Simulation summary

We ran PBEsol on the band of the Si-Si stretch of SiH bonded to Ge and two Si (mixed with the motion of the slab's own bonds; one mode per cell) at the reacting site after the step SiH2* → SiH* + H* (bridging neighbouring atoms of two dimers in one row (Si and Ge)) on Si(001)-2×1 without spectator adsorbates (cell area 2.4 nm²) (remark: the product may have lower forms) and found that its mean length of the stretching bonds is 2.373 Å.
We ran PBEsol on the band of the Si-O stretch of OH bonded to Si (mixed with the motion of the slab's own bonds; one mode per cell) at the reacting site after the step O-H* + Ru(EtCp)(dmpd) → O-Ru(EtCp)* + Hdmpd (dmpd = 2,4-dimethylpentadienyl) on low-cristobalite SiO2(101) (single-silanol coverage: 4.9 nm⁻²) (cell area 1.6 nm²) (remark: the product may have lower forms) and found that its mean length of the stretching bonds is 1.639 Å.
When the band of the N-H stretch of weakly hydrogen-bonded NH bonded to two Si (2 modes per cell) at the reacting site before the step N-H* + SiH2I2 → N-SiH2I* + HI on (0001)-oriented β-Si3N4 with 6.0 NH2 and 6.0 NH surface species per nm² (cell area 1.5 nm²) is calculated with r²SCAN+rVV10, the mean length of the stretching bonds is 1.021 Å, the Cartesian force constant between the bond's two atoms (along the bond) is 38.1 eV/Å² and the hydrogen-bond length from H to N is 2.24 Å.